When Pca2₁ ZrO₂ with 6.25% Lu on cation sites, compensated by vacancies on 1.56% of O sites ((001) film at +2% biaxial strain, one quasi-random Zr30Lu2O63 cell, uniform polarization reversal with the polar and spacer layers swapping roles) is calculated with r2SCAN+rVV10, the VTS per cation is 35.34 Å³ and the theoretical VBM–CBM gap (at the transition state) is 3.9 eV.

We ran r2SCAN+rVV10 on antipolar orthorhombic (Pbca) Hf0.25Zr0.75O2 with Gd on 6.25% of the cation sites and compensating vacancies on 1.56% of the O sites (stress-free, one quasi-random Zr23Hf7Gd2O63 cell) and found that its unit-cell volume per cation site is 33.92 Å³.

When Pca2₁ HfO₂ with 6.25% Gd on cation sites, compensated by vacancies on 1.56% of O sites ((111) film at 0% biaxial strain, one quasi-random Hf30Gd2O63 cell, uniform polarization reversal with oxygen crossing the cation planes, through Pbcm) is calculated with r2SCAN+rVV10 (remark: 4f levels left out), the VTS per cation is 33.05 Å³ and the theoretical VBM–CBM gap (at the transition state) is 3.9 eV.

We ran r2SCAN+rVV10 on wz-GaN:Mg,Ti with 8.33% Mg and 8.33% Ti as percentages of all cation sites ((0001) film at 0% biaxial strain, one quasi-random Ga40Mg4Ti4N48 cell, uniform polarization reversal through the layered hexagonal structure) and found that its VTS per cation is 21.80 Å³, its c/a ratio at the transition state is 1.530 and its theoretical VBM–CBM gap (at the transition state) is 2.0 eV.

When Pca2₁ HfO₂ with 12.5% Ti on the cation sites ((111) film at 0% biaxial strain, one quasi-random Hf28Ti4O64 cell, uniform polarization reversal with oxygen crossing the cation planes, through Pbcm) is calculated with r2SCAN+rVV10, the VTS per cation is 32.01 Å³ and the theoretical VBM–CBM gap (at the transition state) is 3.4 eV.

When Pca2₁ ZrO₂ with 6.25% In on cation sites, compensated by vacancies on 1.56% of O sites ((001) film at +2% biaxial strain, one quasi-random Zr30In2O63 cell, uniform polarization reversal through the tetragonal structure) is calculated with r2SCAN+rVV10 (remark: the tetragonal structure is no minimum here, so the path may pass by others), the VTS per cation is 35.05 Å³ and the theoretical VBM–CBM gap (at the transition state) is 4.0 eV.

We ran r2SCAN+rVV10 on layered hexagonal GaN alloyed with Mg and Zr (8.33% and 8.33% of the cation sublattice, respectively), flat layers imposed (clamped to the wurtzite phase's (0001) plane at +2% biaxial strain, one quasi-random Ga40Mg4Zr4N48 cell) and found that its unit-cell volume per cation site is 22.61 Å³, its c-to-a ratio is 1.457 and its σ∥ (mean in-plane stress, tensile positive) is -8.3 GPa.

We ran r2SCAN+rVV10 on antimony-doped wurtzite AlN (8.33% of cation sites) (stress-free, one quasi-random Al44Sb4N48 cell, lowest unconstrained path found for polarization reversal in 48 formula units) (remark: the saddle is unconfirmed) and found that its VTS per cation is 22.08 Å³, its c/a ratio at the transition state is 1.643 and its theoretical VBM–CBM gap (at the transition state) is 0.9 eV.

We ran r2SCAN+rVV10 on non-polar orthorhombic (Pbcn) HfO2 with N on 3.12% of the anion sites and compensating vacancies on 1.56% of the O sites (clamped to the polar phase's (001) plane at -2% biaxial strain, in its own lowest orientation, Hf32O61N2 cell) and found that its unit-cell volume per cation site is 35.98 Å³ and its σ∥ (mean in-plane stress, tensile positive) is -3.3 GPa.

We ran r2SCAN+rVV10 on polar orthorhombic (Pca21) ZrO2 with Sc on 6.25% of the cation sites and H on 3.12% of the anion sites (stress-free, one quasi-random Zr30Sc2O62H2 cell, uniform polarization reversal with oxygen crossing the cation planes, through Pbcm) and found that its VTS per cation is 33.03 Å³ and its theoretical VBM–CBM gap (at the transition state) is 4.5 eV.

When layered hexagonal AlN alloyed with Zn and Hf (8.33% and 8.33% of the cation sublattice, respectively), flat layers imposed (clamped to the wurtzite phase's (0001) plane at -2% biaxial strain, one quasi-random Al40Zn4Hf4N48 cell) is calculated with r2SCAN+rVV10, the unit-cell volume per cation site is 19.38 Å³, the c-to-a ratio is 1.505 and the σ∥ (mean in-plane stress, tensile positive) is -42.5 GPa.

We ran r2SCAN+rVV10 on the polar Pca2₁ phase of Hf₀.₅Zr₀.₅O₂ with 3.12 cat.% Sc and 3.12 cat.% P (stress-free, one quasi-random Hf15Zr15ScPO64 cell, uniform polarization reversal with the polar and spacer layers swapping roles) and found that its VTS per cation is 35.71 Å³ and its theoretical VBM–CBM gap (at the transition state) is 4.7 eV.